Computed values

Crystal; System; Theory; Bond order (Wiberg) of the Si–Ge linkage to the departing fragment; net atomic charge of the silicon centre from intrinsic atomic orbitals [e]; Partial charge on the leaving germanium from intrinsic atomic orbital analysis [e]; Energy of the highest occupied molecular orbital [eV]; Orbital energy of the possibly diffuse LUMO [eV]
Si(OH)3–GeH3 in aqueous solution; before reaction begins at the bond denoted by the dash; ωB97M-V/SMD//B3LYP-D4; 0.88; 1.61; 0.12; -9.786; 0.733